First-principles data

AMSET without the carriers' screening of phonons (r2SCAN's bands fitted to HSE06's, with spin-orbit coupling) predicts that YBi₃S₆ in No. 11 has a relative contribution of polar optical phonons to electron scattering in the pure crystal at 900 K of 87 %, a best-to-worst-axis S²σ ratio at 900 K from AMSET, at the electron concentration that maximizes the best-axis S²σ of 11.9, a maximum n-type power factor along the best axis at 900 K (AMSET) of 4.0 μW/(cm K²), an electron conductivity σn at 900 K (10¹⁹ electrons/cm³, AMSET) of 4 S/cm and a μn from AMSET at 900 K and 10¹⁹ electrons/cm³ of 2 cm²/Vs.
AMSET without the carriers' screening of phonons (r2SCAN's bands fitted to HSE06's, with spin-orbit coupling) gives ZnInAsSe in No. 31 (temperature: 900, bands: hse06, carriers: electrons, doping: 19) a relative contribution of polar optical phonons to electron scattering in the pure crystal at 900 K of 94 %, a 1/τ_POP (electrons, pure crystal, 900 K) of 60.1 per ps and an AMSET thermopower at n = 10¹⁹ cm⁻³ and T = 900 K of -149 uV/K.